Simulation summary

the reaction 2 Hf(N(CH3)2)4(g) + SiHCl3(g) → Hf2Si(s) + 8 CH3NCH2(g) + 3 H2(g) + 3 HCl(g) / RPBE//rev-vdW-DF2 (remark: this method missed its lab check, putting depositions too far uphill) / ZPE-uncorrected reaction energy (electronic energies only): 11.47 eV / free energy of reaction, ΔGr, at 200 °C and a partial pressure of 1 bar for each gas: 2.79 eV / free energy of reaction, ΔGr, at 300 °C and a partial pressure of 1 bar for each gas: 1.27 eV / free energy of reaction, ΔGr, at 400 °C and a partial pressure of 1 bar for each gas: -0.27 eV
reaction Co(iPr-amd)2(g) + 6 HCHO(g) → Co(s) + 6 C2H2(g) + 4 HCN(g) + 6 CO(g) + 15 H2(g), iPr-amd: N,N'-diisopropylacetamidinate / RPBE//rev-vdW-DF2 (remark: this method missed its lab check, putting depositions too far uphill) / ZPE-uncorrected reaction energy (electronic energies only): 23.68 eV / free energy of reaction, ΔGr, at 200 °C and a partial pressure of 1 bar for each gas: 3.60 eV / free energy of reaction, ΔGr, at 300 °C and a partial pressure of 1 bar for each gas: 0.22 eV / free energy of reaction, ΔGr, at 400 °C and a partial pressure of 1 bar for each gas: -3.19 eV
reaction 2 Ni(iPr-dad)2(g) + SiHCl3(g) + 13 H2(g) → Ni2Si(s) + 16 C2H4(g) + 3 HCl(g) + 8 NH3(g), iPr-dad: 1,4-diisopropyl-1,4-diazabutadiene / rev-vdW-DF2 (remark: this method missed its lab check, putting depositions too far uphill) / ZPE-uncorrected reaction energy (electronic energies only): 6.77 eV / free energy of reaction, ΔGr, at 200 °C and a partial pressure of 1 bar for each gas: -2.96 eV / free energy of reaction, ΔGr, at 300 °C and a partial pressure of 1 bar for each gas: -5.15 eV / free energy of reaction, ΔGr, at 400 °C and a partial pressure of 1 bar for each gas: -7.27 eV
reaction WO2Cl2(g) + 1/2 CH3OH(g) → W(s) + 1/2 CO(g) + O2(g) + 2 HCl(g) / r2SCAN+rVV10//rev-vdW-DF2 (remark: this method missed its lab check, putting depositions too far uphill) / ZPE-uncorrected reaction energy (electronic energies only): 6.42 eV / free energy of reaction, ΔGr, at 200 °C and a partial pressure of 1 bar for each gas: 4.96 eV / free energy of reaction, ΔGr, at 300 °C and a partial pressure of 1 bar for each gas: 4.70 eV / free energy of reaction, ΔGr, at 400 °C and a partial pressure of 1 bar for each gas: 4.44 eV
reaction Ti(N(CH3)2)2Cl2(g) + 3/2 N2H4(g) → TiN(s) + 2 CH3NCH2(g) + 2 HCl(g) + 2 NH3(g) / rev-vdW-DF2 (remark: this method missed its lab check, putting depositions too far uphill) / ZPE-uncorrected reaction energy (electronic energies only): 0.35 eV / free energy of reaction, ΔGr, at 200 °C and a partial pressure of 1 bar for each gas: -2.34 eV / free energy of reaction, ΔGr, at 300 °C and a partial pressure of 1 bar for each gas: -2.81 eV / free energy of reaction, ΔGr, at 400 °C and a partial pressure of 1 bar for each gas: -3.27 eV
the reaction ScCp3(g) + 5/2 SiH2Cl2(g) → ScSi(s) + 3 CpH(g) + 3/2 SiHCl3(g) + 1/2 HCl(g) / rev-vdW-DF2 (remark: this method missed its lab check, putting depositions too far uphill) / ZPE-uncorrected reaction energy (electronic energies only): 1.72 eV / free energy of reaction, ΔGr, at 200 °C and a partial pressure of 1 bar for each gas: 0.71 eV / free energy of reaction, ΔGr, at 300 °C and a partial pressure of 1 bar for each gas: 0.48 eV / free energy of reaction, ΔGr, at 400 °C and a partial pressure of 1 bar for each gas: 0.27 eV
overall reaction MoI4(g) + 2 Si2H6(g) = MoSi2(s) + 2 SiI2(g) + 6 H2(g) / r2SCAN+rVV10//rev-vdW-DF2 (remark: this method missed its lab check, putting depositions too far uphill) / ZPE-uncorrected reaction energy (electronic energies only): -0.37 eV / free energy of reaction, ΔGr, at 200 °C and a partial pressure of 1 bar for each gas: -3.25 eV / free energy of reaction, ΔGr, at 300 °C and a partial pressure of 1 bar for each gas: -3.78 eV / free energy of reaction, ΔGr, at 400 °C and a partial pressure of 1 bar for each gas: -4.33 eV
reaction Ni(dmap)2(g) + 2 SiH(CH3)3(g) → Ni(s) + 2 Si(CH3)3(OCH(CH2N(CH3)2)(CH3))(g) + H2(g), dmap: 1-dimethylamino-2-propoxide / r2SCAN+rVV10//rev-vdW-DF2 (remark: this method missed its lab check, putting depositions too far uphill) / ZPE-uncorrected reaction energy (electronic energies only): -2.30 eV / free energy of reaction, ΔGr, at 200 °C and a partial pressure of 1 bar for each gas: -2.44 eV / free energy of reaction, ΔGr, at 300 °C and a partial pressure of 1 bar for each gas: -2.46 eV / free energy of reaction, ΔGr, at 400 °C and a partial pressure of 1 bar for each gas: -2.49 eV
reaction CoCp2(g) + 2 SiH3N(CH3)2(g) → CoSi2(s) + 2 CH3NCH2(g) + 5 C2H2(g) + 4 H2(g) / rev-vdW-DF2 (remark: this method missed its lab check, putting depositions too far uphill) / ZPE-uncorrected reaction energy (electronic energies only): 11.32 eV / free energy of reaction, ΔGr, at 200 °C and a partial pressure of 1 bar for each gas: 4.99 eV / free energy of reaction, ΔGr, at 300 °C and a partial pressure of 1 bar for each gas: 3.85 eV / free energy of reaction, ΔGr, at 400 °C and a partial pressure of 1 bar for each gas: 2.70 eV
the reaction ZrF4(g) + 8 SiH3Cl(g) → ZrSi2(s) + 4 SiCl2(g) + 2 SiF2(g) + 12 H2(g) / rev-vdW-DF2 (remark: this method missed its lab check, putting depositions too far uphill) / ZPE-uncorrected reaction energy (electronic energies only): 7.01 eV / free energy of reaction, ΔGr, at 200 °C and a partial pressure of 1 bar for each gas: 1.22 eV / free energy of reaction, ΔGr, at 300 °C and a partial pressure of 1 bar for each gas: 0.15 eV / free energy of reaction, ΔGr, at 400 °C and a partial pressure of 1 bar for each gas: -0.93 eV
reaction Co(EtCp)2(g) + Al(CH3)3(g) → CoAl(s) + 19/9 cyclo[C(CHCH3)CHCHCHCH](g) + 11/18 H2(g) + 20/9 CH4(g) / r2SCAN+rVV10//rev-vdW-DF2 (remark: this method missed its lab check, putting depositions too far uphill) / ZPE-uncorrected reaction energy (electronic energies only): 0.17 eV / free energy of reaction, ΔGr, at 200 °C and a partial pressure of 1 bar for each gas: -1.70 eV / free energy of reaction, ΔGr, at 300 °C and a partial pressure of 1 bar for each gas: -2.04 eV / free energy of reaction, ΔGr, at 400 °C and a partial pressure of 1 bar for each gas: -2.39 eV
reaction 2 Ru(Me-amd)2(CO)2(g) + Si3H8(g) → Ru2Si3(s) + 4 CH3NCCH2(g) + 4 HCN(g) + 4 CO(g) + 10 H2(g), Me-amd: N,N'-dimethylacetamidinate / rev-vdW-DF2 (remark: this method missed its lab check, putting depositions too far uphill) / ZPE-uncorrected reaction energy (electronic energies only): 14.22 eV / free energy of reaction, ΔGr, at 200 °C and a partial pressure of 1 bar for each gas: -0.55 eV / free energy of reaction, ΔGr, at 300 °C and a partial pressure of 1 bar for each gas: -3.13 eV / free energy of reaction, ΔGr, at 400 °C and a partial pressure of 1 bar for each gas: -5.73 eV
reaction 6 W(s) + (CH3)3CNH2(g) → W2N(s) + 4 WC(s) + 11/2 H2(g) / rev-vdW-DF2 (remark: not checked against measurements) / ZPE-uncorrected reaction energy (electronic energies only): -0.35 eV / free energy of reaction, ΔGr, at 200 °C and a partial pressure of 1 bar for each gas: -3.87 eV / free energy of reaction, ΔGr, at 300 °C and a partial pressure of 1 bar for each gas: -4.34 eV / free energy of reaction, ΔGr, at 400 °C and a partial pressure of 1 bar for each gas: -4.81 eV
reaction TiCpCl3(g) + 7 SiH2I2(g) → TiSi2(s) + CpH(g) + 7/2 SiI4(g) + 3/2 SiCl2(g) + 13/2 H2(g) / RPBE//rev-vdW-DF2 (remark: this method missed its lab check, putting depositions too far uphill) / ZPE-uncorrected reaction energy (electronic energies only): 3.17 eV / free energy of reaction, ΔGr, at 200 °C and a partial pressure of 1 bar for each gas: 0.95 eV / free energy of reaction, ΔGr, at 300 °C and a partial pressure of 1 bar for each gas: 0.54 eV / free energy of reaction, ΔGr, at 400 °C and a partial pressure of 1 bar for each gas: 0.12 eV
reaction Ir(CH2CHCHCH2)Cp(g) → Ir(s) + 9/2 C2H2(g) + H2(g) / optB88-vdW//rev-vdW-DF2 (remark: this method missed its lab check, putting depositions too far uphill) / ZPE-uncorrected reaction energy (electronic energies only): 8.53 eV / free energy of reaction, ΔGr, at 200 °C and a partial pressure of 1 bar for each gas: 4.48 eV / free energy of reaction, ΔGr, at 300 °C and a partial pressure of 1 bar for each gas: 3.75 eV / free energy of reaction, ΔGr, at 400 °C and a partial pressure of 1 bar for each gas: 3.02 eV
reaction Mo(CH2CHCH2)Cp(CO)2(g) + 14/3 O3(g) → Mo(s) + 6 CO2(g) + 4 CO(g) + 5 H2(g) / r2SCAN+rVV10//rev-vdW-DF2 (remark: this method missed its lab check, putting depositions too far uphill) / ZPE-uncorrected reaction energy (electronic energies only): -31.07 eV / free energy of reaction, ΔGr, at 200 °C and a partial pressure of 1 bar for each gas: -37.93 eV / free energy of reaction, ΔGr, at 300 °C and a partial pressure of 1 bar for each gas: -39.17 eV / free energy of reaction, ΔGr, at 400 °C and a partial pressure of 1 bar for each gas: -40.42 eV